Calculated properties

Compound, Case, Functional, "Mean relative phonon linewidth at room temperature (BTE, r2SCAN+U) [%]", "Proportion of κ_lat due to intermode phonon tunnelling at room temperature (Boltzmann transport, r²SCAN+U) [%]"
kagome-staircase Ni3O8V2, temperature: 300, Boltzmann equation in r2SCAN+U+rVV10, 1.33, 3.12